Simulation summary

We ran HSE06-D3(BJ)//r2SCAN+rVV10 on the reaction GeH3Cl(g) → GeH3* + Cl* (dissociative adsorption) at two bonded surface atoms (bare Ge and bare Ge) on otherwise H-terminated Ge(110) (cell cross-section 1.36 nm² parallel to the surface) (remark: r2SCAN+rVV10 missed its lab check on barriers) and found that its forward reaction barrier from the adsorbed state is 0.37 eV, its E_TS relative to separated reactants is -0.19 eV, its activation energy for the back reaction is 1.98 eV and its max(E_j − E_i) over all states i and later states j of the reaction path is 0.37 eV.
We ran HSE on O_i defect in amorphous Ga-Zn oxide, cation ratio Ga:Zn = 1:1 (mean across sites) (remark: a learned potential made the glass; not checked against measurements; a lower hop is often missed) and found that its lowest single-hop barrier (charge -2, the spare oxide ion moves on) is 0.85 eV.
When CH2CNCCH adsorbed on Co/Si-terminated CoSi2(110) is calculated with rev-vdW-DF2, the change in zero-point energy upon adsorption is 0.12 eV, the sum of net atomic Bader charges over the adsorbate is -2.56 e, the work function change upon adsorption at one adsorbate per 1.21 nm² is -0.37 eV and the ω_max of the adsorbate (harmonic) is 3115 cm^-1.
When the Sc_Ga–N_i pair in wurtzite gallium mononitride (No. 186) (charge +1, spin 1, about Cs symmetry, nucleus: N with 1 N at 1.26 Å, 1 Ga at 1.93 Å and 1 Sc at 2.12 Å, part of the defect and with the most spin) is calculated with PBEsol on HSE06 geometries, the ¹⁴N isotropic hyperfine coupling constant is 6.36 MHz, the ¹⁴N anisotropic hyperfine constant b (A∥ = a + 2b) is -10.4 MHz, the ¹⁴N NQCC is -0.54 MHz and the atomic spin population (Voronoi partitioning) is 0.780 electrons.
We ran ωB97M-V/SMD//B3LYP-D4 on the first transition state in the aqueous cleavage of the Ge-O bond of Ge(OH)3-OH by HF with H3O⁺ (3 further explicit waters, etchant at 1 mol/L, its parts already together, associative path; at this point: Ge-F forms and 2 H transfers) and found that its Wiberg index of the scissile Ge–O bond to the leaving group is 0.67, its IAO charge on the central Ge atom is 1.77 e, its intrinsic atomic orbital (IAO) charge of the departing oxygen is -0.81 e and its Ge-F Wiberg bond order (forming bond) is 0.16.
We ran r²SCAN on an O vacancy (charge +2) in a-InGaZnO4 (low density, 5.53 g/cc) (remark: not checked against measurements; a learned potential made the glass; without the cell's charged background, about 0.2 eV higher per unit of positive charge; with the core hole its sign may differ; some sites include a lasting rearrangement of the glass) and found that its ΔBE(O 1s) (initial state, with defect minus without for the same atoms, mean over O at r ≤ 4 Å from the defect, 33-site average) is 0.20 eV, its initial-state O 1s BE shift (avg. over O within 4 Å of the defect vs. same atoms without it, min. of 33 sites) is -0.04 eV and its initial-state O 1s BE shift (avg. over O within 4 Å of the defect vs. same atoms without it, max. of 33 sites) is 0.57 eV.
We ran G0W0@ωB97X-D3(BJ)//ωB97X-D3(BJ) on gaseous SnF4(py) (name: tetrafluoro(pyridine)tin) (remark: not checked against measurements) and found that its ionisation energy of occupied level 2, counted from the highest, degenerate levels grouped is 12.0 eV, its ionisation energy of occupied level 3, counted from the highest, degenerate levels grouped is 12.6 eV, its ionisation energy of occupied level 4, counted from the highest, degenerate levels grouped is 13.7 eV, its ionisation energy of occupied level 5, counted from the highest, degenerate levels grouped is 14.0 eV, its ionisation energy of occupied level 6, counted from the highest, degenerate levels grouped is 14.3 eV and its ionisation energy of occupied level 7, counted from the highest, degenerate levels grouped is 14.4 eV.
We ran ωB97M-V/C-PCM//B3LYP-D4 on NH3-promoted hydrolytic Si-H bond rupture in the SiH2(GeH3)-H cluster of SiGe in water (associative attack at 1 molar etchant, with 3 more water molecules included explicitly) (remark: this method missed its lab check; the change with temperature is unreliable) and found that its lg(k/s⁻¹) per bond from Eyring theory at 80 °C and c(etchant) = 1 mol/L is -3.5.